Computed values

r2SCAN meta-GGA gives Ag2AlInTe4 in #82 a lattice constant a of 6.442 Å, a lattice constant c of 12.47 Å, a density of 5.571 g/cm³, a mean distance to the nearest neighbour of 2.699 Å, a shortest distance from Al to its first shell of neighbours of 2.637 Å and a longest distance from Al to its first shell of neighbours of 2.637 Å.
WC predicts that CoFe3MnNi3 in #25 (pressure: 6 GPa) has a density of states within about 0.4 eV of the Fermi level of 1.161 states/eV per atom, a spin polarisation near the Fermi level of -30.62 % and a largest spin moment on one atom of 2.815 μB.